Computed values

1. La-substituted polar orthorhombic HfO$_{2}$ with La on 6.25% of cation sites and 1.56% of the O sites vacant to compensate it, Hf$_{30}$La$_{2}$O$_{63}$ SQS supercell, one configuration, matched to the polar phase's (001) plane at -1% biaxial strain, own lowest-energy orientation: r²SCAN+rVV10 (remark: not checked against measurements) energy relative to the polar Pca21 film 0.0 meV per formula unit
2. Ga:ZrO$_{2}$ in the antipolar Pbca phase, 6.25 cation% Ga, with compensating V_O on 1.56% of O sites, Zr$_{30}$Ga$_{2}$O$_{63}$ SQS supercell, one configuration, matched to the polar phase's (001) plane at +1% biaxial strain, own lowest-energy orientation: PBEsol (remark: not checked against measurements) energy relative to the polar Pca21 film 3.2 meV per formula unit
3. Gd-doped tetragonal (P42/nmc) HfO$_{2}$ with Gd on 6.25% of cation sites and compensating vacancies on 1.56% of O sites, Hf$_{30}$Gd$_{2}$O$_{63}$ SQS supercell, one configuration, matched to the polar phase's (111) plane at -2% biaxial strain, own lowest-energy orientation: HSE06 on r²SCAN+rVV10 geometries (remark: the same calculation in r2SCAN+rVV10 missed its lab check; the tetragonal cell is distorted, and is tetragonal only on average) energy relative to the polar Pca21 film -11.9 meV per formula unit
4. O-deficient antipolar orthorhombic (Pbca) ZrO$_{2}$ with 1.56% of the O sites vacant, uncompensated, epitaxially matched to polar-phase (001) at 0% in-plane biaxial strain, oriented to minimize its own energy, Zr$_{32}$O$_{63}$ cell: PBEsol (remark: not checked against measurements) energy relative to the polar Pca21 film -12.6 meV per formula unit
5. Ti-doped polar orthorhombic HfO$_{2}$ (Pca2₁) with Ti on 6.25% of cation sites, Hf$_{30}$Ti$_{2}$O$_{64}$ SQS supercell, one configuration, matched to the polar phase's (001) plane at +1% biaxial strain, own lowest-energy orientation: HSE06 on r²SCAN+rVV10 geometries (remark: not checked against measurements) energy relative to the polar Pca21 film -2.2 meV per formula unit
6. Ba-doped tetragonal (P42/nmc) Hf$_{0.5}$Zr$_{0.5}$O$_{2}$ with Ba on 3.12% of cation sites and compensating vacancies on 1.56% of O sites, Zr$_{16}$Hf$_{15}$BaO$_{63}$ SQS supercell, one configuration, matched to the polar phase's (001) plane at +1% biaxial strain, own lowest-energy orientation: HSE06 on r²SCAN+rVV10 geometries (remark: the same calculation in r2SCAN+rVV10 missed its lab check; the tetragonal cell is distorted, and is tetragonal only on average) energy relative to the polar Pca21 film 54.2 meV per formula unit
7. vacancy-compensated, anion-doped Pca2₁ ZrO$_{2}$ with N on 3.12% of anion sites and 1.56% of O sites empty, epitaxially matched to polar-phase (111) at +2% in-plane biaxial strain, oriented to minimize its own energy, Zr$_{32}$O$_{61}$N$_{2}$ cell: r²SCAN+rVV10 (remark: not checked against measurements) energy relative to the polar Pca21 film 0.0 meV per formula unit
8. Sr:HfO$_{2}$ in the antipolar Pbca phase, 6.25 cation% Sr, with compensating V_O on 3.12% of O sites, Hf$_{30}$Sr$_{2}$O$_{62}$ SQS supercell, one configuration, matched to the polar phase's (001) plane at -2% biaxial strain, own lowest-energy orientation: LDA (remark: not checked against measurements) energy relative to the polar Pca21 film -57.4 meV per formula unit
9. monoclinic (P21/c) ZrO2 with La on 6.25% of the cation sites and compensating vacancies on 1.56% of the O sites, clamped to the polar phase's (111) plane at +1% biaxial strain, in its own lowest orientation, one quasi-random Zr30La2O63 cell: r²SCAN (remark: not checked against measurements) energy relative to the polar Pca21 film 27.7 meV per formula unit
10. orthorhombic antipolar ZrO$_{2}$ (space group No. 61, Pbca) containing tin on 6.25% of its cation sites, Zr$_{30}$Sn$_{2}$O$_{64}$ SQS supercell, one configuration, matched to the polar phase's (001) plane at +2% biaxial strain, own lowest-energy orientation: LDA (remark: not checked against measurements) energy relative to the polar Pca21 film -17.0 meV per formula unit
11. Sc-substituted polar orthorhombic HfO$_{2}$ with Sc on 6.25% of cation sites and 1.56% of the O sites vacant to compensate it, Hf$_{30}$Sc$_{2}$O$_{63}$ SQS supercell, one configuration, matched to the polar phase's (111) plane at -2% biaxial strain, own lowest-energy orientation: HSE06 on r²SCAN+rVV10 geometries (remark: not checked against measurements) energy relative to the polar Pca21 film -1.4 meV per formula unit
12. m-ZrO$_{2}$ (P21/c), in-plane cell vectors of the polar phase's (101) plane scaled by +1% biaxial strain, own orientation of lowest energy: r²SCAN+rVV10 (remark: not checked against measurements) energy relative to the polar Pca21 film 76.6 meV per formula unit